Calculations on Hf2RuNi (P4/mmm) with DFT (PBEsol) yield a lattice constant a of 3.169 Å, a lattice constant c of 6.379 Å, a density of 13.40 g/cm³, a mean distance to the nearest neighbour of 2.743 Å, a shortest distance from Ru to its first shell of neighbours of 2.765 Å and a longest distance from Ru to its first shell of neighbours of 2.765 Å. When unstrained CoGa (B2, Pm-3m) is measured, a = 2.86 Å. Calculations on B2 CoGa (under uniaxial strain of +1.6% in the [111] direction) with DFT (PBE) yield a lattice constant a of 2.889 Å, a density of 8.860 g/cm³, a mean distance to the nearest neighbour of 2.491 Å, a shortest distance from Co to its first shell of neighbours of 2.491 Å, a longest distance from Co to its first shell of neighbours of 2.535 Å and a mean transverse strain of -0.401 %. Calculations on YW₂CoO₈ (P2) with PBE+U yield a lattice constant a of 5.222 Å, a lattice constant b of 5.835 Å, a lattice constant c of 9.871 Å and a β of the conventional cell of 93.30 °. With DFT (PBEsol), we obtain for CoPt₃Cu₃ (Imm2) a lattice constant a of 2.664 Å, a lattice constant b of 3.683 Å, a lattice constant c of 18.61 Å, a density of 15.18 g/cm³, a mean distance to the nearest neighbour of 2.500 Å and a shortest distance from Co to its first shell of neighbours of 2.470 Å. With DFT (PBEsol), we obtain for MgZnO₂ (Pmc2₁) (under uniaxial strain of +2% in the [100] direction) a lattice constant a of 3.336 Å, a lattice constant b of 5.562 Å, a lattice constant c of 5.123 Å, a density of 4.252 g/cm³, a mean distance to the nearest neighbour of 1.972 Å and a shortest distance from O to its first shell of neighbours of 1.969 Å. Calculations on Li₂MnFeO₄ (P2) (under uniaxial strain of +0.75% in the [010] direction) with DFT (PBEsol) yield a lattice constant a of 2.862 Å, a lattice constant b of 5.946 Å, a density of 4.508 g/cm³, a mean distance to the nearest neighbour of 1.968 Å, a shortest distance from Fe to its first shell of neighbours of 1.909 Å and a mean transverse strain of -0.227 %. With DFT (r2SCAN), we obtain for ZrCuSi₂ (P4/nmm) (biaxially strained by -3% in the (001) plane) a lattice constant a of 3.577 Å, a lattice constant c of 9.384 Å, a density of 5.835 g/cm³, a mean distance to the nearest neighbour of 2.495 Å, a shortest distance from Cu to its first shell of neighbours of 2.372 Å and a longest distance from Cu to its first shell of neighbours of 2.529 Å. Calculations on CaErMn2O5 (Pmc21) with PBE+U yield a lattice constant a of 3.861 Å, a lattice constant b of 7.896 Å and a lattice constant c of 7.769 Å. Calculations on gallium orthotantalate (Cmc2₁) with DFT (PBE) yield a lattice constant a of 3.728 Å, a lattice constant b of 16.15 Å, a lattice constant c of 5.172 Å, a density of 6.713 g/cm³, a mean distance to the nearest neighbour of 1.906 Å and a shortest distance from Ga to its first shell of neighbours of 1.890 Å. With DFT (PBE), we obtain for Sr2HfSnO6 (P4/m) a lattice constant a of 5.762 Å, a lattice constant c of 4.174 Å, a density of 6.812 g/cm³ and a mean distance to the nearest neighbour of 2.193 Å. With DFT (PBEsol), we obtain for BaAl₂ZrO₆ (R32) (under 1.5 GPa) a lattice constant a of 5.337 Å, a lattice constant c of 13.08 Å, a density of 5.845 g/cm³, a mean distance to the nearest neighbour of 1.992 Å, a shortest distance from Al to its first shell of neighbours of 1.867 Å and a longest distance from Al to its first shell of neighbours of 2.011 Å. Calculations on Al₈Te₄Se₃S (P3m1) with r²SCAN+D3(BJ) yield a lattice constant a of 3.890 Å, a lattice constant c of 33.57 Å, a density of 3.756 g/cm³, a mean distance to the nearest neighbour of 2.529 Å, a shortest distance from Te to its first shell of neighbours of 2.621 Å and a longest distance from Te to its first shell of neighbours of 2.622 Å. With DFT (PBE), we obtain for Nb₄MnSi (P4/mcc) a lattice constant a of 6.240 Å and a lattice constant c of 5.094 Å. With DFT (PBE), we obtain for Pb₃Zr₂TiO₉ (Amm2) (under 2 GPa) a lattice constant a of 4.073 Å, a lattice constant b of 17.45 Å, a lattice constant c of 5.932 Å, a density of 7.845 g/cm³, a mean distance to the nearest neighbour of 2.072 Å and a shortest distance from O to its first shell of neighbours of 1.857 Å. Calculations on NbWSi₄ (Amm2) (biaxially strained by -1.2% in the (010) plane) with DFT (r2SCAN) yield a lattice constant a of 4.000 Å, a lattice constant b of 3.337 Å, a lattice constant c of 12.62 Å, a density of 7.668 g/cm³, a mean distance to the nearest neighbour of 2.576 Å and a shortest distance from Si to its first shell of neighbours of 2.544 Å. With DFT (PBEsol), we obtain for Ag₂Cu₂Al (I4mm) (biaxially strained by -1.6% in the (001) plane) a lattice constant a of 2.933 Å, a lattice constant c of 16.36 Å, a density of 8.723 g/cm³, a mean distance to the nearest neighbour of 2.567 Å, a shortest distance from Ag to its first shell of neighbours of 2.655 Å and a longest distance from Ag to its first shell of neighbours of 3.191 Å. Calculations on Li₂NaBi (Fm-3m) with DFT (LDA) yield a lattice constant a of 6.800 Å, a density of 5.194 g/cm³ and a mean distance to the nearest neighbour of 2.944 Å. With DFT (PBE), we obtain for MgZn3Cd2O6 (Cm) (-2% biaxial strain in the (100) plane) a lattice constant a of 12.75 Å, a lattice constant b of 3.328 Å, a lattice constant c of 7.870 Å, a density of 5.539 g/cm³, a mean distance to the nearest neighbour of 2.024 Å and a shortest distance from Cd to its first shell of neighbours of 2.194 Å. Calculations on lead zirconate titanate 50/50 (Amm2) with DFT (PBEsol) yield a lattice constant a of 4.021 Å, a lattice constant b of 8.008 Å, a lattice constant c of 8.366 Å, a density of 8.007 g/cm³, a mean distance to the nearest neighbour of 2.039 Å and a shortest distance from Zr to its first shell of neighbours of 1.979 Å. With DFT (PBE), we obtain for Bi₂AlGaO₆ (R-3) (under 15 GPa) a lattice constant a of 5.383 Å, a lattice constant c of 12.83 Å, a density of 9.452 g/cm³, a mean distance to the nearest neighbour of 1.980 Å and a mean distance from the Bi site to its 3 nearest neighbours of 2.350 Å. With DFT (r2SCAN), we obtain for HfV4C3 (P63/mmc) (at 5 GPa) a lattice constant a of 2.922 Å, a lattice constant c of 23.67 Å, a density of 7.936 g/cm³ and a mean distance to the nearest neighbour of 2.140 Å. Calculations on a nanosheet of In₂SeS with DFT (LDA) yield a lattice constant a of 3.880 Å, a mean distance to the nearest neighbour of 2.558 Å and a height between the outermost atoms of 5.207 Å. With DFT (PBE), we obtain for GaAl₂BN₄ (Pm) a lattice constant a of 4.859 Å, a lattice constant b of 3.020 Å, a lattice constant c of 5.271 Å, a density of 4.090 g/cm³, a mean distance to the nearest neighbour of 1.749 Å and a β of the conventional cell of 90.33 °. Calculations on Fe3Pt2Ni3 (P-4m2) with DFT (PBE) yield a lattice constant a of 3.696 Å, a lattice constant c of 7.397 Å, a density of 12.06 g/cm³ and a mean distance to the nearest neighbour of 2.594 Å. Calculations on RuB4 (Pnnm) with DFT (PBE) yield a lattice constant a of 4.757 Å, a lattice constant b of 5.539 Å, a lattice constant c of 3.130 Å, a density of 5.811 g/cm³, a mean distance to the nearest neighbour of 1.803 Å and a shortest distance from Ru to its first shell of neighbours of 2.109 Å. With DFT (PBEsol), we obtain for NaLiGe2Ta2O10 (C2) (at 2 GPa) a lattice constant a of 6.500 Å, a lattice constant b of 8.949 Å, a lattice constant c of 7.325 Å, a density of 5.951 g/cm³, a mean distance to the nearest neighbour of 1.850 Å and a shortest distance from Ta to its first shell of neighbours of 1.942 Å. With rev-vdW-DF2, we obtain for Sn₃GeO₄ (Cm) (under 3 GPa) a lattice constant a of 4.837 Å, a lattice constant b of 4.626 Å, a lattice constant c of 11.28 Å, a density of 6.485 g/cm³, a mean distance to the nearest neighbour of 2.071 Å and a shortest distance from Ge to its first shell of neighbours of 1.926 Å. Calculations on La2Mn3FeSi4 (P-4m2) with DFT (PBE) yield a lattice constant a of 4.006 Å and a lattice constant c of 10.55 Å. With DFT (PBEsol), we obtain for MgCuZnO₃ (Cm) (under 8 GPa) a lattice constant a of 11.12 Å, a lattice constant b of 3.570 Å, a lattice constant c of 3.219 Å, a density of 5.488 g/cm³, a mean distance to the nearest neighbour of 1.926 Å and a mean distance from the Cu site to its 4 nearest neighbours of 1.910 Å. With PBE+D3(BJ), we obtain for YTaBr₇Cl (P1) (biaxially strained by -1.2% in the (100) plane) a lattice constant a of 6.514 Å, a lattice constant c of 7.687 Å, a density of 4.480 g/cm³, a mean distance to the nearest neighbour of 2.536 Å, a shortest distance from Cl to its first shell of neighbours of 2.407 Å and a longest distance from Cl to its first shell of neighbours of 2.407 Å. Calculations on Ta₂WMo₃C₆ (Cm) (under uniaxial strain of +1.5% in the [001] direction) with DFT (PBE) yield a lattice constant a of 9.896 Å, a lattice constant b of 4.383 Å, a lattice constant c of 6.312 Å, a density of 11.60 g/cm³, a mean distance to the nearest neighbour of 2.150 Å and a shortest distance from Mo to its first shell of neighbours of 2.081 Å. Calculations on a nanosheet of Hf₂S₂SeTe with DFT (PBEsol) yield a lattice constant a of 3.689 Å, a lattice constant b of 6.404 Å, a mean distance to the nearest neighbour of 2.600 Å, a height between the outermost atoms of 3.272 Å, a shortest distance from S to its first shell of neighbours of 2.509 Å and a longest distance from S to its first shell of neighbours of 2.532 Å.